compound	symmetry	case	theory	remark	result
indium gallium aluminum arsenide (InGa2Al2As5)	I-4m2	-	vdW-DF-C09	doubtful: it includes the strain energy of another functional's geometry	enthalpy of formation -0.34 eV/atom
Al1 As3 Ga3 P1	Amm2	-	PBEsol	-	lowest optical phonon frequency at Γ (imaginary shown as negative) 59.03 cm-1
Ca1 La1 Mg1 O6 W1	Cm	-	r2SCAN+D3(BJ)	-	calculated band gap Eg 0.00 eV
Al2 Ga3 N3 P2	R3m	on the lattice of Ga3Al2N3As2	PBEsol	-	lowest optical phonon frequency at Γ (imaginary shown as negative) 65.20 cm-1